Computed values

We ran vdW-DF3-opt2 on a neutral Sb vacancy (site 2 of 7) in Ga7AlAsSb7 (space group R3m) (48-atom cell, from the pure elements) (remark: doubtful: it includes the strain energy of another functional's geometry) and found that its formation energy is 2.1 eV. We ran PBEsol+D3(BJ) on the Sr2SnS3 (110) surface (space group C2/c) (film thickness 10.8 Å) and found that its ionization energy is 4.1 eV. We ran PBEsol on the Ni_Fe defect in Fe2AlB2 MAB phase (1 out of 10) and found that its lattice constant a is 2.900 Å, its lattice constant b is 11.04 Å, its lattice constant c is 2.780 Å, its mean distance from the doped site to its 6 nearest neighbours is 2.127 Å and its change in volume per atom is 0.224 %. We ran PBEsol on the neutral Pb_Te defect in Pb4SSe2Te (space group P2/m) (32-atom supercell, elemental reference states) (remark: doubtful) and found that its formation energy is 2.4 eV.